crystal	symmetry	case	theory	remark	result
Ni segregated at the fcc Cu Σ5 (310)[001] symmetric tilt GB	-	occupying Cu lattice sites, 1.24 solutes per nm²	r²SCAN	the solute's site lies off the boundary plane	closest Ni-Cu approach 2.42 angstrom; net Bader charge of the Ni solute atom -0.08 e; normal expansion relative to the clean grain boundary -0.01 angstrom
monoclinic La₄Si₄I₃	C2/m, No. 12	r2SCAN-optimized geometry with lattice parameters b < c < a	r²SCAN	without dispersion, so weakly bound layers or chains may lie too far apart	resistivity scaling figure of merit ρλ (constant-λ approximation, from orientation-averaged σ) 76.2 ×10⁻¹⁶ Ω m²
perovskite modification of BaTiO₃	-	(001)-oriented film under +1% biaxial strain, Amm2 phase, pseudocubic axes with a ≤ b	r²SCAN+rVV10	not checked against measurements; the cell is polar, so this may be a frozen ferroelectric's response	polarization estimated from nominal ionic charges 24.8 μC/cm²
reaction Ni(iPr-dad)* → Ni* + iPr-dad* on Si-terminated NiSi2(111)	-	iPr-dad: 1,4-diisopropyl-1,4-diazabutadiene	r²SCAN+rVV10//rev-vdW-DF2	this method puts whole depositions too far uphill	energy change of the surface reaction, each species adsorbed on its own -0.31 eV